Simulation summary

Ag₂S₄SnSr in I222; DFT (PBEsol); volume 23.1 Å³ per atom
Cu₂GeSTe₃Zn in Cm; DFT (PBEsol); volume 24.3 Å³ per atom
C₈CrTa₄WZr₂ in P-1, +3% biaxial strain in the (001) plane; DFT (PBEsol); volume 11.5 Å³ per atom
CaNiO2 in P4/mmm; rMS-RPBEl; reflectance at 589 nm 14.24 %; refractive index at 589 nm 1.691; extinction coefficient at 589 nm 0.803; refractive index at 193 nm 1.516; extinction coefficient at 193 nm 0.486
AlAu₂Mg in Fm-3m; HSE06 hybrid DFT; formation energy -0.49 eV per atom
PSe₂TeY₄ in P2/m; MACE-MPA-0 (machine-learned potential); lowest optical phonon at the zone centre (negative if imaginary) 70.94 cm⁻¹
ordered PbS₀.₄Se₀.₂Te₀.₄ in I4mm, +0.8% biaxial strain in the (110) plane; r2SCAN meta-GGA; hole mass (harmonic mean over directions) 0.316 m_e; energy relative to the unstrained cell 1.100 meV/atom; mean in-plane stress, positive in tension 0.737 GPa
FeMn₄Ni₃ in Pmmm; r2SCAN meta-GGA; density of states within about 0.2 eV of the Fermi level 0.409 states/eV per atom; spin polarisation near the Fermi level 39.53 %; largest spin moment on one atom 3.702 μB
AgAlAu in Fmm2; r2SCAN meta-GGA; volume 16.4 Å³ per atom
BiO₆Sr₂Ti in R-3; r2SCAN+rVV10; density of states within about 0.2 eV of the Fermi level 0.224 states/eV per atom
AgMg₃Y₄ in P4/mmm, on the lattice of Mg3La4Ag; HSE06 hybrid DFT; calculated band gap 0.00 eV
Pb₂SSnTe₂ in P-3m1; r2SCAN meta-GGA; calculated smallest direct gap 0.587 eV
Ga₂Se₆Zn₃ in R3, +2% biaxial strain in the (10-10) plane; LDA (VWN); calculated smallest direct gap 0.949 eV
Ba2IrAl in R3m; rev-vdW-DF2; density of states within about 0.2 eV of the Fermi level 0.927 states/eV per atom; mean Fermi velocity 2.470 10⁵ m/s
CMo₂Zn in R-3m; r2SCAN meta-GGA; calculated band gap 0.00 eV
Al₂GeS in I-42d; TASK; electron effective mass 0.31 electron masses
MgLa4Ag2Zn in R-3m, +0.5% uniaxial strain along [0001]; r2SCAN meta-GGA; mean transverse strain -0.124 %
Pb2ZrSnO6 in Pm, +1.5% biaxial strain in the (001) plane; mBJ; calculated smallest direct gap 3.389 eV
Hg3CdS2Se2 in Cmm2; B1WC (remark: doubtful: the run may have ended in a false, metastable or unconverged electronic or spin state); calculated band gap 0.25 eV
Co₇Pb in I4/mmm; EAM (force field); bulk modulus 150 GPa
CrCu₂Se₄ in Ama2; SevenNet-0 (machine-learned potential) (remark: doubtful: it includes the strain energy of another functional's geometry); formation energy -0.16 eV per atom
AlFeSe₄Sr in P4/nbm, at 1 GPa; WC; density of states within about 0.4 eV of the Fermi level 0.428 states/eV per atom; spin polarisation near the Fermi level -9.47 %; largest spin moment on one atom 3.278 μB
ordered Hf₀.₅Zr₀.₅SiC₂ in P3m1, +4.5% biaxial strain in the (0001) plane, other dimensions held; rev-vdW-DF2; calculated smallest direct gap 1.116 eV
TlBiSTe in R3m; HSE06 hybrid DFT; calculated band gap 1.01 eV
ordered Cd₀.₄Hg₀.₂Zn₀.₄Te in I-4m2, on the lattice of Mg2HgZn2Te5; HSE06 hybrid DFT; calculated band gap 1.48 eV
Au₆Si in R-3m; DFT-LDA; volume 16.4 Å³ per atom
Ca3Fe2O6 in R-3c; r2SCAN meta-GGA; magnetic moment 0.55 μB per atom
W2ReS6 in P-6m2; HSE06+D3(BJ); density of states within about 0.2 eV of the Fermi level 0.312 states/eV per atom
AgKRbSb in P-6m2; HSE06 hybrid DFT; calculated smallest direct gap 0.287 eV
zinc aluminate in I4₁/amd, on the lattice of ZnV2O4; HSE06 hybrid DFT; onset of strong absorption (10 per μm) 5.548 eV; reflectance at 589 nm 8.162 %; refractive index at 589 nm 1.800; extinction coefficient at 589 nm 0.000; refractive index at 193 nm 2.036; extinction coefficient at 193 nm 0.233; vs observed: unstrained ZnAl2O4 (gahnite (spinel), Fd-3m): refractive index 1.805 (at 589 nm, natural mineral)
C28H14O6 in P21/c, at 2 GPa; r2SCANh; calculated smallest direct gap 1.039 eV
AgAlCuTa in F-43m; MACE-MPA-0 (machine-learned potential); formation energy 0.16 eV per atom